Simulation summary

At the vdW-DF3-opt1 level, GaZnCa$_{2}$ (space group Fm$\bar{3}$m, cubic) shows a lowest q = 0 optical phonon frequency ν$_{opt}$ (minus sign if imaginary) of 82.96 1/cm.